According to PBEsol on rescaled r²SCAN geometries, the bound H–vacancy pair, with the vacancy on the Si site, in Ti3SiC2 [P63/mmc] (remark: not checked against measurements) has a base-10 logarithm of the number of vacancies per host atom needed to bind half of the hydrogen atoms at 100 °C of -13.9, a base-10 logarithm of the number of vacancies per host atom needed to bind half of the hydrogen atoms at 400 °C of -7.8 and a base-10 logarithm of the number of vacancies per host atom needed to bind half of the hydrogen atoms at 800 °C of -4.9.